[PW6B95-D3(BJ) on a saddle from the learned potential OrbMol-v2] the gas-phase oxidative addition Rh(MeCp) + SiHCl3 → RhH(SiCl3)(MeCp) (remark: not checked against measurements; DFT didn't confirm this saddle): E(TS2) − E(separated reactants), triplet path, step 2 of 2 = -139.4 kJ mol⁻¹
[PW6B95-D3(BJ) on a saddle from the learned potential OrbMol-v2] gas-phase ligand exchange TiCpCl3 + AlH3 → TiHCl3 + AlH2Cp (remark: not checked against measurements; DFT didn't confirm this saddle): TS electronic energy relative to the isolated reactants (singlet surface, step 2 of 2) = -9.4 kJ mol⁻¹